Simulation summary

r²SCAN molecular dynamics predicts that the recoil ejection of Ru from the surface of (0001) surface of ruthenium, initially bare, with 1.3 oxygen atoms added per square nanometer (kick along the outward normal to Ru, 9 Ru-Ru and 1 Ru-O bonds to the surface, 1.09 Å below the highest atom, 0.76 nm² cell at 0 K, one trajectory at 9.393 eV recoil) has a force pulling the Ru back (at 131.2 fs) of 0.96 eV/Å, a force pulling the Ru back (at 167.2 fs) of 0.49 eV/Å and a force pulling the Ru back (at 209.2 fs) of 0.24 eV/Å.